Computed values

formula  case  functional  remark  Arrhenius activation energy for molecular desorption (250 °C) [eV]  log10[k_des,mol (s⁻¹)] at 150 °C  log10[k_des,mol (s⁻¹)] at 250 °C  log10[k_des,mol (s⁻¹)] at 350 °C
OH-terminated amorphous SiO2 (4.1 OH nm⁻²)  Mo(CO)6 adsorbed on a full inhibitor layer of bis(dimethylamino)dimethylsilane (bound by SiMe2(NMe2)2 + H* → SiC4H12N* + C2H7N; 2.1 per nm²), less one molecule per cell,, 1.45 nm² cell  transition-state theory on optB88-vdW//r2SCAN+rVV10  not checked against measurements; one patch of a glass that a learned potential made; the reference layer relaxed to a lower form; the slab has a lower form; with estimated vibrations  0.70  8.1  9.7  10.8